First-principles data

Crystal & Space group & Method & Result \\
\hline
orthorhombic AgSn$_2$Sr & No. 63 & r²SCAN & minimum Ag–Sn interatomic distance 2.94 Å; minimum Sr–Sn interatomic distance 3.33 Å \\
hexagonal Sn$_3$Y$_5$ & No. 193 & r²SCAN & minimum Y–Sn interatomic distance 3.08 Å \\
NiGeSe & Pca21 & r²SCAN & minimum Ni–Ge interatomic distance 2.39 Å; minimum Ni–Se interatomic distance 2.40 Å \\
γ′-Fe$_3$NPd & - & r²SCAN & minimum Fe–N interatomic distance 1.92 Å; minimum Fe–Pd interatomic distance 2.72 Å \\
orthorhombic CoNiSi$_4$Th$_2$ & No. 38 & r²SCAN & minimum Co–Si interatomic distance 2.28 Å; minimum Ni–Si interatomic distance 2.31 Å; minimum Th–Si interatomic distance 3.08 Å \\
tetragonal Co$_4$Ni$_{15}$V & No. 123 & r²SCAN & minimum Co–Ni interatomic distance 2.46 Å; first-neighbor distance r(Ni–Ni) 2.47 Å; minimum V–Ni interatomic distance 2.47 Å \\
monoclinic Cs$_3$HoNd$_2$O$_6$ & No. 12 & r²SCAN & minimum Ho–O interatomic distance 2.32 Å; minimum Nd–O interatomic distance 2.43 Å; minimum Cs–O interatomic distance 3.07 Å \\
monoclinic AgBr$_6$Zr & No. 12 & r2SCAN+rVV10 & minimum Zr–Br interatomic distance 2.57 Å; minimum Ag–Br interatomic distance 2.63 Å \\
trigonal ordered Cs$_{1.5}$Na$_{0.5}$BeH$_4$ & No. 164 & r²SCAN & minimum Be–H interatomic distance 1.45 Å; minimum Na–H interatomic distance 2.39 Å; minimum Cs–H interatomic distance 2.98 Å \\
C18H16O2 & P21/c & r2SCAN+rVV10 & minimum C–H interatomic distance 1.08 Å; minimum C–O interatomic distance 1.22 Å; first-neighbor distance r(C–C) 1.39 Å \\
trigonal ClIrS & No. 156 & r2SCAN+rVV10 & minimum Ir–S interatomic distance 2.29 Å; minimum Ir–Cl interatomic distance 2.52 Å \\
orthorhombic As$_2$CuLa & No. 42 & r²SCAN & minimum Cu–As interatomic distance 2.49 Å; first-neighbor distance r(As–As) 2.51 Å; minimum La–As interatomic distance 3.09 Å \\